H atom elimination from AlH₂(SH) upon gas-phase electron capture to leave the AlH(SH)⁻ anion by r2SCAN-D4//ωB97X-D3(BJ) (remark: not checked against measurements) → thermodynamic energy threshold E_thr at 0 K 2.03 eV
gas-phase dissociative ionization e⁻ + BMe(NH2) → B(NH2) + CH3⁺ + 2 e⁻ by B2GP-PLYP-D3(BJ)//ωB97X-D3(BJ) (remark: not checked against measurements) → thermodynamic energy threshold E_thr at 0 K 12.74 eV
gas-phase dissociative electron attachment e⁻ + GaMe2(nPr) → GaMe2⁻ + nPr by ωB97M-V//ωB97X-D3(BJ) (remark: not checked against measurements) → thermodynamic energy threshold E_thr at 0 K 2.07 eV
the gas-phase dissociative ionization e⁻ + Ir(MeCp)(cod) → Ir(MeCp) + cod⁺ + 2 e⁻, cod: 1,5-cyclooctadiene by r2SCAN-D4//ωB97X-D3(BJ) (remark: not checked against measurements) → thermodynamic energy threshold E_thr at 0 K 13.53 eV
gas-phase reaction e + ScOBr → ScBr + O⁺ + 2e by B2GP-PLYP-D3(BJ)//ωB97X-D3(BJ) (remark: not checked against measurements; a ground state's spin is unsure) → thermodynamic energy threshold E_thr at 0 K 20.90 eV
gas-phase dissociative ionization e⁻ + BMe(OMe) → BMe + OCH3⁺ (rearranged) + 2 e⁻ by PBE0-D3(BJ)//ωB97X-D3(BJ) (remark: not checked against measurements) → thermodynamic energy threshold E_thr at 0 K 12.17 eV
gas-phase ion-pair formation e⁻ + MoEtCl4 → MoEtCl3⁺ (rearranged) + Cl⁻ + e⁻ by r2SCAN-D4//ωB97X-D3(BJ) (remark: not checked against measurements) → thermodynamic energy threshold E_thr at 0 K 6.73 eV
gas-phase ion-pair formation e⁻ + InMe(O2CH) → In(O2CH)⁺ + CH3⁻ + e⁻ by CCSD(T)//ωB97X-D3(BJ) (remark: not checked against measurements) → thermodynamic energy threshold E_thr at 0 K 9.76 eV
gas-phase dissociative ionization e⁻ + TaMe4 → TaMe3⁺ + CH3 + 2 e⁻ by ωB97M-V//ωB97X-D3(BJ) (remark: not checked against measurements; a structure keeps a stray imaginary mode) → thermodynamic energy threshold E_thr at 0 K 9.28 eV
gas-phase reaction e + WO₂H₂ → WO₂H + H⁺ + 2e by B2GP-PLYP-D3(BJ)//ωB97X-D3(BJ) (remark: not checked against measurements) → thermodynamic energy threshold E_thr at 0 K 17.00 eV
gas-phase dissociative ionization e⁻ + MoCl4(PMe3)2 → MoCl4(PMe3) + PMe3⁺ + 2 e⁻ by B2GP-PLYP-D3(BJ)//ωB97X-D3(BJ) (remark: not checked against measurements) → thermodynamic energy threshold E_thr at 0 K 9.18 eV
the gas-phase ion-pair formation e⁻ + Cr(acac) → Cr⁺ + acac⁻ + e⁻, acac: acetylacetonato by PBE0-D3(BJ)//ωB97X-D3(BJ) (remark: not checked against measurements) → thermodynamic energy threshold E_thr at 0 K 7.69 eV